HSE06-D3(BJ)//r2SCAN+rVV10 run on hydroxylated (0001) surface of α-quartz SiO₂ with 9.7 geminal silanol groups nm⁻², etch step (*O)Si(OH)3 + HCOOH(g) → *OH + Si(OCHO)(OH)3(g) (HCOOH breaking the last Si-O back bond; once the site has reacted with 1 H2O), 1.44 nm² cell (remark: not checked against measurements) finished: ΔE_ads before reaction (negative if bound) = -0.77 eV, reaction energy from the separated reactants to the separated products = 0.95 eV, final-state energy before desorption, relative to the separated reactants = -0.22 eV, desorption energy of the gaseous reaction product = 1.17 eV
LAK on r2SCAN geometries run on amorphous InGaZnO_x (In/Ga/Zn molar ratio 4/2/3), O atom (bonded to 1 In and 3 Zn; 2.83 Å from the defect) at an O vacancy (charge 0; the missing O was bonded to 1 In, 1 Ga and 1 Zn; nearest metals Ga at 1.5 Å, In at 1.7 Å, Zn at 2.3 Å, In at 3.2 Å and Zn at 3.4 Å) (remark: such values missed their lab check; a learned potential made the glass) finished: electric quadrupole coupling constant C_Q of the O-17 nucleus = -1.62 MHz
HSE06-D3(BJ)//r2SCAN+rVV10 run on a-HfO₂ with an OH site density of 6.7 sites/nm², reaction O-H* + MoCl5 → O-MoCl4* + HCl at a full inhibitor layer of (dimethylamino)trimethylsilane (bound by SiMe3(NMe2) + H* → SiC3H9* + C2H7N; 2.5 per nm²), 1.19 nm² cell (remark: not checked against measurements; from a constrained structure, not a true saddle; one patch of a glass that a learned potential made) finished: apparent activation energy relative to the separated reactants = -0.46 eV, barrier height measured from the adsorbed state = 0.48 eV, TS energy on the inhibited surface relative to that on the uninhibited surface, each at its best site = 1.90 eV
CCSD(T)//ωB97X-D3(BJ) run on reaction WH₂Cl₂(g) + e⁻ → WHCl₂⁺(g) + H(g) + 2e⁻ (remark: not checked against measurements) finished: thermodynamic energy threshold E_thr at 0 K = 10.97 eV
ωB97X-D3(BJ) run on TS(MoF₆ + Si₂H₆ → Mo(SiH₃)F₅ + SiH₃F, gas-phase silylation), singlet path finished: r(Si–F) for the bond being formed = 2.09 Å, Mayer bond index for the forming Si-F bond = 0.28
PBEsol on rescaled r2SCAN geometries run on palladium (Pd) [Fm3̄m, no. 225], C–vacancy complex (remark: not checked against measurements; run without spin, though r2SCAN would give the crystal moments; a site further from the vacancy may bind it more) finished: common logarithm of the vacancy content per matrix atom that puts half of the C in C–vacancy complexes at 100 °C = -0.9, common logarithm of the vacancy content per matrix atom that puts half of the C in C–vacancy complexes at 400 °C = -0.8, common logarithm of the vacancy content per matrix atom that puts half of the C in C–vacancy complexes at 800 °C = -0.8
r2SCAN run on amorphous InGaZnO₄ generated with a cooling rate of 3 K/ps, O atom (bonded to 1 In and 2 Ga; 3.15 Å from the defect) at an O vacancy holding one H (charge +1; as H on metal; the missing O was bonded to 3 In; nearest metals In at 1.9 Å, In at 2.2 Å, In at 2.3 Å, Ga at 2.9 Å and Ga at 3.5 Å) (remark: such values missed their lab check; a learned potential made the glass) finished: electric quadrupole coupling constant C_Q of the O-17 nucleus = 2.58 MHz, electric field gradient asymmetry parameter = 0.58
transition-state theory on HSE06-D3(BJ)//r2SCAN+rVV10 run on H-covered Si(110) with one adatom bound to each topmost Si, etch step (*Si)(*SiH)2SiH + HF(g) + H2O(g) → (*Si)(*SiH)2SiF + H2(g) + H2O(g) (HF replacing H, with H2O as the proton's relay), 1.25 nm² cell (remark: r2SCAN+rVV10 missed its lab check on barriers) finished: base-10 logarithm of the first-order rate constant in s⁻¹ for reaction of the adsorbed reactant at 25 °C = -11.6, base-10 logarithm of the first-order rate constant in s⁻¹ for reaction of the adsorbed reactant at 250 °C = -2.5, base-10 logarithm of the first-order rate constant in s⁻¹ for reaction of the adsorbed reactant at 600 °C = 2.4
RPBE on rescaled r2SCAN geometries run on zirconium nitride (ZrN) [Fm3̄m, no. 225], freestanding nanowire (growth direction [110], diameter 0.61 nm), 8 atoms per repeat, as Zr4N4 finished: Fermi-level density of states D(EF) after broadening (EF lying in the energy gap) = 0.154 states/(eV atom)
r2SCAN+rVV10//rev-vdW-DF2 run on SiCl₃N(CH₃)₂* ⟶ SiCl₂N(CH₃)₂* + Cl* at the Si-terminated (011) facet of PtSi (lattice constants b < a < c) (remark: not checked against measurements) finished: energy change of the surface reaction, each species adsorbed on its own = -1.68 eV
HSE06 on r2SCAN geometries run on a-In-Ga-O (cation ratio In:Ga = 1:1), In atom (bonded to 5 O at 2.08 to 2.26 Å), defect-free, quenched sample 2 (remark: such values missed their lab check, which had only other elements; a learned potential made the glass) finished: ¹¹⁵In quadrupolar coupling constant C_Q = 194 MHz
PBEsol run on pseudomorphic Pt/ML-WS₂, where ML denotes a single layer of WS₂ (remark: the same calculation in r2SCAN+rVV10 missed its lab check on wetting) finished: energy change per atom on transferring metal from its unstrained bulk to monolayer 1 (negative when it wets) = 2.03 eV, layer-resolved formation energy per atom, ML 2, relative to unstrained bulk metal = 0.30 eV, layer-resolved formation energy per atom, ML 3, relative to unstrained bulk metal = 0.21 eV, change in surface free energy from the first ML at 0 K, with the metal chemical potential set to the bulk metal = 3.79 J/m^2